formula, symmetry, system, theory, remark, surface energy [J/m²]
CaMgPt₂Al(100) surface, "I-4m2, no. 119", film 10.2 angstroms in thickness, HSE06, doubtful: it includes the strain energy of another functional's geometry, 1.10
MgZn₄S₃Te₂(11-20) surface, "R3m, no. 160", film 8.0 angstroms in thickness, LDA, doubtful: it includes the strain energy of another functional's geometry, 0.36
Sc₂Cr₂CSi₂(010) surface, "C2/m, no. 12", film 8.6 angstroms in thickness, HSE06, doubtful: it includes the strain energy of another functional's geometry, 2.39
Ti6Ni7, R-3m, "(10-11) surface, 12.1 Å film", r2SCAN+rVV10, -, 2.85
In₃Al₂P₃Sb₂(11-20) surface, "R3m, no. 160", film 4.2 angstroms in thickness, HSE06, doubtful: it includes the strain energy of another functional's geometry, 0.43
Hf4CuP, P4/mcc, "(101) surface, 4.0 Å film", r2SCAN, -, 1.89
ScZrGa4, Imm2, "(010) surface, 9.8 Å film", rev-vdW-DF2, doubtful: it includes the strain energy of another functional's geometry, 1.69
pyrite-type lead(IV) oxide(110) surface, -, film 7.6 angstroms in thickness, HSE12s, doubtful: it includes the strain energy of another functional's geometry, 1.13
Sc₅Pt₄Ga(110) surface, "P4/mmm, no. 123", film 9.3 angstroms in thickness, SG4, doubtful: it includes the strain energy of another functional's geometry, 1.36
MgAuBiTe3, P21/m, "(110) surface, 7.8 Å film", HSE12s, doubtful: it includes the strain energy of another functional's geometry, 0.04
BaCoSi₂(100) surface, "Pmmn, no. 59", film 9.7 angstroms in thickness, r2SCAN+rVV10, -, 1.28
Ag₅SnSe₆(010) surface, "C2/m, no. 12", film 11.6 angstroms in thickness, r2SCAN+SOC, doubtful: it includes the strain energy of another functional's geometry, 0.47
LaScP, I4/mmm, "(100) surface, 4.2 Å film", r2SCAN+SOC, doubtful: it includes the strain energy of another functional's geometry, 1.01
In2AlP3, Cm, "(010) surface, 12.2 Å film", PBEsol+D3(BJ), doubtful: it includes the strain energy of another functional's geometry, 1.06
Sr₆Rh₂Ag(10-11) surface, "P-31m, no. 162", film 9.5 angstroms in thickness, r2SCAN, -, 0.48
La₃RhSe₂(110) surface, "I4/mmm, no. 139", film 12.1 angstroms in thickness, HSE06, doubtful: it includes the strain energy of another functional's geometry, 0.54
Cd₃Zn₂SeTe₄(100) surface, "Imm2, no. 44", film 8.8 angstroms in thickness, r2SCAN, -, 0.26
PtPb₂(100) surface, "I4/mcm, no. 140", film 7.0 angstroms in thickness, SevenNet-l3i5 (machine-learned potential), -, 0.26
Cd3Hg2S2Te3, R3m, "(11-20) surface, 6.6 Å film", vdW-DF2, doubtful: it includes the strain energy of another functional's geometry, 0.30
Ca₂RhIn₃(10-10) surface, "P6₃/mmc, no. 194", film 10.2 angstroms in thickness, HSE06, doubtful: it includes the strain energy of another functional's geometry, 0.75
Sr3Ca4Zn, P4/mmm, "(110) surface, 13.7 Å film", r2SCAN+D3(BJ), doubtful: it includes the strain energy of another functional's geometry, 0.49
erbium orthovanadate(001) surface, "I4₁/a, no. 88", film 5.5 angstroms in thickness, HISS, doubtful: it includes the strain energy of another functional's geometry, 0.62
FeNi₅(110) surface, "P4/mmm, no. 123", film 3.5 angstroms in thickness, LDA, doubtful: it includes the strain energy of another functional's geometry, 3.14
Ga₂PSb(11-20) surface, "P3m1, no. 156", film 4.1 angstroms in thickness, r2SCAN+rVV10, -, 0.54